Calculated properties

- Be₁₁C₄N₂ [C2/m]: r2SCAN+rVV10 shear modulus 85 GPa, Young's modulus 217 GPa
- Ir₄RhOs₄ [I4/mmm]: PBE shear modulus 229 GPa, Young's modulus 562 GPa
- Bi₂Cs₃Cl₆F₃ [P3̄m1]: r2SCAN+rVV10 shear modulus 11 GPa, Young's modulus 28 GPa
- In₄CoMgLa [P4/mmm]: r2SCAN shear modulus 42 GPa, Young's modulus 105 GPa
- Ta2Si [I4/mcm]: r2SCAN shear modulus 124 GPa, Young's modulus 315 GPa
- IrRhKSb₂ [P4/nmm]: r2SCAN shear modulus 25 GPa, Young's modulus 63 GPa
- CsEuBr2Cl [Pnma]: r2SCAN+rVV10 shear modulus 9 GPa, Young's modulus 23 GPa
- tetragonal CsAuCl3 perovskite [I4/mmm]: r2SCAN+rVV10 shear modulus 9 GPa, Young's modulus 24 GPa